Compound  Case  Theory  Remark  Isotropic ⁶³Cu hyperfine coupling a [MHz]
alpha-quartz silica  (Cu<sub>i</sub>–N<sub>O</sub>) defect complex, charge +1, spin 1/2, about C1 symmetry, nucleus: Cu with 1 N at 1.82 Å and 3 O at 1.93 to 2.31 Å, part of the defect and with the most spin  DFT-HSE06  transition-metal guests' couplings missed their lab check; much of the isotropic part may be the PAW potential's error; the orbital term is left out, and may be large  689